First-principles data

crystal  space group  case  method  remark  result
clean InP(001)-(2×4) with surface heterodimers  -  neutral Ge atom on In's site, surface cell area 2.77 nm²  RPBE//r²SCAN+rVV10  r2SCAN+rVV10 missed its lab check  ΔE_seg(L6→L1, the top layer), negative for favourable segregation -0.44 eV; segregation energy from the sixth atomic layer to the second atomic layer (a fourfold site next to one cation) (negative if favourable) -0.50 eV; segregation energy from the sixth atomic layer to the second atomic layer (a fourfold site next to two cations) (negative if favourable) -0.67 eV; segregation energy from the sixth atomic layer to the second atomic layer (a threefold site next to one cation) (negative if favourable) -0.53 eV; fourth-layer segregation energy, referenced to the sixth layer, negative if favourable -0.34 eV
clean Si(001)-(2×1) apart from the reaction site  -  reaction BH2* → BH* + H* (decomposition of an adsorbed fragment; the group's H moves to a surface Si atom that is three or more bonds from its site, and its B atom bonds to a surface Ge atom that is bonded to its site) at the two atoms of one dimer (Ge-BH2 and Ge-H), surface cell area 2.36 nm²  r²SCAN+rVV10  this method missed its lab check on barriers; a state with two lone dangling bonds may have a lower, spin-polarized form; the surface rearranged as it relaxed  E_a 1.51 eV; activation energy of the reverse reaction 1.32 eV
clean Ge(100)-p(2×2) surface with asymmetric dimers  -  C atom (bonded to 3 H and C) of intact adsorbed EtSH, θ = 0.78 nm⁻²  r²SCAN ΔSCF on r²SCAN+rVV10 geometries  not checked against measurements  C 1s core-level shift vs. C bonded to 3 H and C in gaseous EtSH -0.65 eV; initial-state part of the C 1s shift (relative to C bonded to 3 H and C in gaseous EtSH) 1.01 eV; final-state (screening) part of the C 1s shift (relative to C bonded to 3 H and C in gaseous EtSH) -1.66 eV
bare (0001) β-Si₃N₄  -  C atom (bonded to 3 H and N; one of 2 alike) of intact adsorbed HNMe2, θ = 0.67 nm⁻²  PBEsol ΔSCF on r²SCAN+rVV10 geometries  its lab check passed, but had no case like this; the surface is metastable, as it has a lower form  C 1s XPS binding energy referred to the vacuum level of the surface before adsorption and calibrated to a single measured peak 291.67 eV
LaIr₂Si₂  P4/nmm  after r2SCAN structural relaxation  PBEsol + Boltzmann transport with a constant relaxation time  the same calculation in r2SCAN missed its lab check on Hall coefficients for a constant mean free path; so anisotropic that a polycrystal's value can lie far from the mean  weak-field ordinary Hall coefficient at 295 K with the magnetic field along the a axis 5.55 ×10⁻¹⁰ m³/C; initial slope dρ_H/dB of the ordinary Hall resistivity at 295 K for B ∥ c (negative if electron-like) 0.139 ×10⁻¹⁰ m³/C; orientation-averaged normal Hall coefficient at 295 K (low field, negative for n-type conduction) 3.75 ×10⁻¹⁰ m³/C
amorphous InGaZnO4 of low density (5.24 g/cm³)  -  Zn atom (bonded to 3 O; to 4 O without the defect; 2.99 Å from the defect) at interstitial H (charge -1; as a hydroxyl; nearest metals Ga at 2.4 Å, Zn at 2.5 Å, Ga at 2.6 Å, Zn at 2.6 Å and Zn at 3.0 Å)  r2SCAN  not checked against measurements; a learned potential made the glass; metals trap two of the electrons, and in HSE06 such forms are almost never as stable as charge +1; includes a lasting rearrangement of the glass; without the cell's charged background, about 0.2 eV higher per unit of positive charge; with the core hole its sign may differ  initial-state chemical shift of the Zn 1s binding energy from its mean in the defect-free film 0.60 eV; initial-state Zn 1s core-level shift (CLS) from the same atom's binding energy in the pristine structure 0.73 eV
H-passivated Si(001)-(2×1) with +3.0% biaxial in-plane strain  -  reaction Ge2H6(g) + H* → GeH3* + GeH4(g) (exchange with a surface group; the molecule's Ge atom gives one of its own H atoms to the leaving group, and takes the surface's) at a surface Si atom, surface cell area 2.51 nm²  r²SCAN+rVV10  -  r(Ge-Si), bond formed, in the product geometry 2.37 angstrom; r(Ge-H), bond formed, in the product geometry 1.53 angstrom
C  Fd3̄m  substitutional indium (InC), global-minimum configuration found for each charge state  DD-r²SCAN  -  ΔV_rel (q = -1, E_F = E_V) 16.5 Å³; relaxation volume ΔV_rel of the -1 charge state, Fermi energy at the conduction band edge 15.6 Å³; dΔE_f/dε for (001) in-plane biaxial strain (positive in tension), q = -1, ε_F = 0 at the VBM -861 meV/%; dE^f/dε under [110] uniaxial tension, charge state -1, E_F = E_V -426 meV/%
rhombohedral GeTe  -  boron on the germanium site (BGe)  r²SCAN+rVV10  -  number of unpaired electrons in the +1 charge state 0.0; number of unpaired electrons in the 0 charge state 1; number of unpaired electrons in the -1 charge state 0.0; μ_B in the PAW sphere at defect charge state q = 0 0.29 μ_B
cleavage of the ReI₄–I bond in gas-phase ReI₅  -  -  PBE0-D3(BJ)//ωB97X-D3(BJ)  not checked against measurements  bond dissociation energy (BDE) at 0 K 1.55 eV
free-standing (111) slab of monoclinic (P21/c) ZrO₂ with 5 cation layers  -  clean film held at -1.5% biaxial lattice strain  LDA on r²SCAN+rVV10 geometries  not checked against measurements  surface energy per unit area (mean of both faces, relative to the equally strained crystal) 1.47 J m⁻²; relative energy (unstrained monoclinic P21/c bulk taken as zero) 438.6 meV per cation; energy of the corresponding bulk at the same strain with respect to unstrained monoclinic (P21/c) bulk -1.8 meV per cation; abs(E_vac(top face) − E_vac(bottom face)) 0.00 eV
SiCl₃F(ads) → SiCl₂F(ads) + Cl(ads) on Si-terminated IrSi(011) (axes b < a < c)  -  -  RPBE//rev-vdW-DF2  the reactant is unbound in this method, so this means little  forward barrier E_a,fwd, referenced to the adsorbed reactant 1.09 eV